Q: What does DFT-HSE06 give for the (100) BaMnRhP2 surface (I-4m2) (7.8 Å film)?
A: The calculated energy band gap is 0.00 eV.

Q: What does GAM give for Zr2Rh2SbAs (P-4m2)?
A: The calculated energy band gap is 0.99 eV.

Task: estimate the DFT-r2SCAN result for K2BF6 (Cm).
Answer: calculated energy band gap 0.00 eV

Task: estimate the HSE12 result for the (11-20) Ti4SnBiN2 surface (P-6m2) (8.0 Å film).
Answer: calculated energy band gap 0.00 eV

Task: estimate the optB86b-vdW result for a two-dimensional structure of ThNAt (P4/nmm) (3 layers).
Answer: calculated energy band gap 2.54 eV

Q: What does LDA (VWN) give for La2Rh2Au (P2/m)?
A: The calculated energy band gap is 0.00 eV.

Task: estimate the SCAN result for CuHg2AlS4 (I-4).
Answer: calculated energy band gap 0.46 eV

Q: What does DFT-r2SCAN give for the (101) surface of AgTaO3 (P4/mbm) (8.0 Å film)?
A: The calculated energy band gap is 2.59 eV.

Task: estimate the DFT-PBEsol result for AgAu3O6 (P1).
Answer: calculated energy band gap 0.53 eV

Q: What does HSE06+D3(BJ) give for Ti2TaNbTe2 (P4mm)?
A: The calculated energy band gap is 0.00 eV.

Task: estimate the DFT-HSE06 result for Fe6Pd8CoNi (Cmmm).
Answer: calculated energy band gap 0.00 eV

Task: estimate the PBEsol+DMFT result for Rh3Pt (P63/mmc).
Answer: calculated energy band gap 0.00 eV